DFT results

With r2SCAN's bands fitted to HSE06's (with spin-orbit coupling), we obtain for ScAlCO (space group P63mc) a band gap of the bands used, in HSE06 with spin-orbit coupling of 2.19 eV. Calculations on Ca2BiO2(AsO4) (space group Cmc21) with r2SCAN's bands fitted to HSE06's (with spin-orbit coupling) yield a band gap of the bands used, in HSE06 with spin-orbit coupling of 4.16 eV.